Crystal, System, Method, Remark, Result
gaseous TiH2, name: titanium dihydride, ωB97M-V//ωB97X-D3(BJ), -, Ti 3d weight in the hole orbital created by vertical ionization 57 %; Ti 4s weight in the hole orbital created by vertical ionization 36 %; vacated-MO fraction outside the free atoms' occupied AO shells (vertical ionization) 4 %; RMS radius of the orbital vacated by vertical ionization 1.4 Å
gaseous TiCp(OMe), name: (cyclopentadienyl)(methoxo)titanium, ωB97M-V//ωB97X-D3(BJ), -, Ti 3d weight in the hole orbital created by vertical ionization 62 %; Ti 4s weight in the hole orbital created by vertical ionization 31 %; RMS radius of the orbital vacated by vertical ionization 1.5 Å
gaseous TiF2(NH3), name: amminedifluorotitanium, ωB97M-V//ωB97X-D3(BJ), -, Ti 3d weight in the hole orbital created by vertical ionization 68 %; Ti 4s weight in the hole orbital created by vertical ionization 27 %; RMS radius of the orbital vacated by vertical ionization 1.4 Å
gaseous TiH2F, name: fluorodihydridotitanium, ωB97M-V//ωB97X-D3(BJ), an electronic state is unsure, Ti 3d weight in the hole orbital created by vertical ionization 69 %; Ti 4s weight in the hole orbital created by vertical ionization 18 %; H 1s weight in the hole orbital created by vertical ionization 7 %; vacated-MO fraction outside the free atoms' occupied AO shells (vertical ionization) 5 %; RMS radius of the orbital vacated by vertical ionization 1.2 Å